{"compound": "ScMo(BO3)2", "space_group": "R-3", "method": "r²SCAN", "modulus of elasticity in shear [GPa]": 81, "Young's modulus of elasticity [GPa]": 212}